According to HISS, an O vacancy with added H and F near the interface of amorphous SiO2 on amorphous InGaZnO4 (model 2) (5.7 Å into the amorphous SiO2 from interface 1) (remark: one site in one model; not checked against measurements) has a binding energy (positive if bound) relative to a free H atom and a free F atom (charge 0 before and after) of 8.12 eV, a binding energy (positive if bound) relative to a free H atom and a free F atom (Fermi level at the VBM of amorphous InGaZnO4) of 3.91 eV, a binding energy (positive if bound) relative to a free H atom and a free F atom (Fermi level at mid-gap of amorphous InGaZnO4) of 7.47 eV and a binding energy (positive if bound) relative to a free H atom and a free F atom (Fermi level at the CBM of amorphous InGaZnO4) of 8.12 eV.
According to transition-state theory on rev-vdW-DF2//r²SCAN+rVV10, the reaction Ru(tmm)(CO)3 → Ru(tmm)(CO)2* + CO* (Ru(tmm)(CO)3 = tricarbonyl(trimethylenemethane)ruthenium) at a full inhibitor layer of acetylacetone (enol) (bound by Hacac → C5H7O2* + H*; 2.6 per nm²) on bare TiSi₂(001) in the C54 phase (supercell area 1.57 nm², p_gas = 10 Pa) (remark: not checked against measurements; a higher saddle may lie on the way; from a constrained structure, not a true saddle; other bonds change too; the inhibitors move aside, over an unknown barrier; the product can fall back, so it assumes a further step that takes 1 s; the slab has a lower form; with estimated vibrations) has a log₁₀ of the net reaction rate per surface site (s⁻¹) at 150 °C, side reactions ignored of -34.4, a log₁₀ of the net reaction rate per surface site (s⁻¹) at 250 °C, side reactions ignored of -30.8 and a log₁₀ of the net reaction rate per surface site (s⁻¹) at 350 °C, side reactions ignored of -28.3.
According to PBEsol (partly with r²SCAN force constants) + T-matrix and Boltzmann transport, the point defect Zr_Si in Si (charge q = 0, with off-site relaxation of Zr) (remark: the same calculation in r2SCAN missed its lab check; from a small supercell, whose images affect the defect strongly) has a defect density threshold for 10% suppression of κ_ph at T = 300 K of 2.5e+18 cm^-3 and a defect density threshold for 50% suppression of κ_ph at T = 300 K of 5.2e+19 cm^-3.
According to CCSD(T)//ωB97X-D3(BJ), the SiHF⁺ + Cl + 2e⁻ channel in electron ionization of gaseous SiHFCl (remark: not checked against measurements) has a minimum energy thermochemically required for the reaction at 0 K of 12.81 eV.
According to r2SCAN, an In atom (bonded to 6 O; 2.88 Å from the defect) at interstitial H (charge -1; as a hydroxyl; nearest metals In at 2.6 Å, In at 2.7 Å, In at 2.8 Å, In at 2.9 Å and In at 2.9 Å) in amorphous In-Zn-O with In:Zn = 5:1 (remark: such values missed their lab check, which had only other elements; a learned potential made the glass; it may ionize in a larger cell; metals trap two of the electrons, and in HSE06 such forms are almost never as stable as charge +1; includes a lasting rearrangement of the glass) has a nuclear quadrupole interaction constant C_Q(¹¹⁵In) of 202 MHz and an EFG asymmetry parameter η of 0.36.
At the r2SCAN level, slip by 1/6[11-2] on (111) in Al₃Sc [No. 221] (glide-plane interlayer distance 2.34 Å, biaxially stretched by 2% parallel to the slip plane) shows a modulus of the Burgers vector for this slip of 1.702 Å.
According to HSE06 on r²SCAN+rVV10 geometries, Gd,Ti-codoped polar orthorhombic (Pca2_1) HfO₂ with Gd on 12.5% and Ti on 6.25% of the cation sites and compensating vacancies on 3.12% of the O sites (zero stress, single Hf₂₆Gd₄Ti₂O₆₂ SQS cell, homogeneous polarization switching with polar and spacer layers interchanged) (remark: the polar phase is strongly distorted; 4f levels left out) has a calculated band gap (at the transition state) of 4.57 eV.
At the RPBE level, F/β-Mo₂N(001) (single adatom, clean surface) (remark: not checked against measurements) shows a ΔE_ads from the free atom (negative = exothermic) of -4.791 eV.
According to HSE06-D3(BJ)//r²SCAN+rVV10, the reaction H2(g) + Cl* → H* + HCl(g) (exchange with a surface group; the two bonds swap partners) at a surface Ge atom on Ge(110) surface covered with adsorbed chlorine (cell cross-section 1.36 nm² parallel to the surface) (remark: not checked against measurements; includes the strain of a crowded layer) has an adsorption energy of the reactant before it reacts (negative values mean binding) of -0.01 eV, a ΔE_rxn from the separated reactants to the separated products of 0.16 eV, a reaction energy from separated reactants to adsorbed products, before desorption of -0.05 eV and a desorption energy of the gaseous product of 0.20 eV.
At the HSE06 at r²SCAN's lattice level, a nearest-neighbor Mg_Ga–Sc_Ga pair in GaN (charge state -1, Cs symmetry) shows an average distance between the defect Mg atom and 4 neighboring N atoms of 2.039 Å.
According to transition-state theory on optB88-vdW//r²SCAN+rVV10, the reaction O-H* + Ru(EtCp)2 → O-Ru(EtCp)* + EtCpH (Ru(EtCp)2 = bis(ethylcyclopentadienyl)ruthenium) at a full inhibitor layer of pivalic acid (bound by tBuCOOH + OH* → C5H9O2* + H2O; 0.7 per nm²) on methylated amorphous SiO₂ with 2.8 Si-CH₃/nm² and 1.4 OH/nm² (model of SiOCH) (supercell area 1.45 nm², p_gas = 10 Pa) (remark: not checked against measurements; one patch of a glass that a learned potential made; the slab may have a lower form; with estimated vibrations) has an Arrhenius E_a of the reaction from the adsorbed state at 250 °C of 2.21 eV, a log10(k/s⁻¹) from the adsorbed state at 250 °C of -8.1, a log10 of the rate constant of the reverse reaction in s⁻¹ at 250 °C of 7.2, an E_a for desorption of the gaseous product (Arrhenius, 250 °C) of 1.33 eV, a base-10 logarithm of the product desorption rate constant in s⁻¹ at 250 °C of 6.4 and a log10 of the fraction of impinging molecules that react at 250 °C of -18.7.
According to one-shot HSE06 on r²SCAN+rVV10 orbitals and geometries, a free-standing (100) film of 6 cation layers cut from antipolar orthorhombic (Pbca) ZrO2 (indexed on a 10.1 × 5.3 × 5.1 Å cell, 1×2 cell, bare) (remark: not checked against measurements; the k-mesh can miss a band edge) has a mean IE of the two faces of 8.13 eV, an electron affinity χ (two-surface average) of 2.86 eV and a calculated band gap (counting any surface states) of 5.27 eV.